DFT results

At the r2SCAN+rVV10 level, an unsupported (0001) nanosheet of 7 cation layers taken from the wurtzite polymorph of GaN (P6_3mc) (2×2 cell, 3 OH⁻ on the positive face and 3 H⁺ on the negative face, 1 Sc substituting Ga per 35 Å² cell, dopants in the middle layers) (remark: not checked against measurements) shows a mean change on doping in the bond vectors of cation layer 7 (counted from the polarization's positive face) of 0.00 Å.